With MACE-MPA-0 (machine-learned potential), we obtain for Au<sub>4</sub>Cr in #12 a cell volume per atom of 17.6 A^3/atom.
Calculations on Bi<sub>2</sub>O<sub>6</sub>RuTi in #146 with optPBE-vdW yield a cell volume per atom of 12.5 A^3/atom.